Calculated properties

AlN<sub>3</sub>Sc<sub>2</sub> (Cmc2<sub>1</sub>, orthorhombic) / DFT (PBEsol) / length of lattice vector a 10.65 Å / cell length b 6.136 Å / unit cell dimension c 4.453 Å
Zn6SeTe5 (C2), (100) surface, 19.1 Å film / DFT (PBEsol) / surface energy σ 0.33 J/m^2
CTa<sub>2</sub>, (11-20)-oriented slab, t ≈ 8 Å, outermost Ta atoms replaced with Zr / DFT (PBEsol) / average nearest-neighbour interatomic distance 2.136 Å / separation of the outermost nuclei along the surface normal 6.368 Å / shortest interatomic distance between a substituted site and the remainder of the film 2.169 Å
LaNiBN (P4/nmm) / DFT (PBEsol) / DOS near E<sub>F</sub> (about ±0.4 eV) 0.409 states/eV per atom
Ca4SbAsSe (P3m1) / PW91 / m<sub>e</sub>* 0.82 m0
ordered Al<sub>0.75</sub>Ga<sub>0.25</sub>N (Pm-3m, cubic), neutral vacant Al site (Va<sub>Al</sub>), supercell of 32 atoms / DFT-LDA (remark: doubtful: the moment doesn't fit the electron count, so bands are partly filled on this k-mesh) / M<sub>tot</sub> per cell 0.588 Bohr magnetons / maximum atom-resolved spin moment 0.040 Bohr magnetons
HfZrTiSe6 (P3m1) / PBE+D3(BJ) / DOS near E<sub>F</sub> (about ±0.4 eV) 0.221 states/eV per atom
CaGaGeH(11-20) surface (P3m1, trigonal), 10.4 Å thick film / HSE06@PBE / E<sub>vac</sub> − E<sub>VBM</sub> 4.29 eV
ZrGeO4 (I41/a), (001) surface, 10.7 Å film / PET-OMat-S (machine-learned potential) / surface energy σ 0.85 J/m^2
Li4WO4 (I4/m), (101) surface, 5.9 Å film / DFT (PBE) / E<sub>vac</sub> − E<sub>VBM</sub> 3.68 eV
Cl<sub>4</sub>Ta (C2/m, monoclinic) / HSE06 hybrid DFT / calculated band gap 2.09 eV
PdSb<sub>2</sub>(001) surface (Pa-3, cubic), 13.1 Å thick film / DFT (PBE) / workfunction 4.46 eV
FeO<sub>4</sub>Ta(001) surface (P2<sub>1</sub>/c, monoclinic), 7.6 Å thick film / r2SCAN meta-GGA (remark: not the ground state) / magnetic moment 0.83 Bohr magnetons per atom
CrB-type CaSi(001) surface (Cmcm, orthorhombic), 7.7 Å thick film / DFT (PBEsol) / DOS near E<sub>F</sub> (about ±0.2 eV) 0.495 states/eV per atom
Al6As3SbP2 (Cm) / DFT (PBE) (remark: doubtful) / direction-averaged hole mass m<sub>h</sub> (harmonic mean) 0.285 m0
AuCuSb(010) surface (Pmm2, orthorhombic), 10.5 Å thick film / DFT (PBEsol) / average nearest-neighbour interatomic distance 2.639 Å / height difference between the highest and lowest nuclei in the film 8.740 Å / minimum interatomic distance 2.523 Å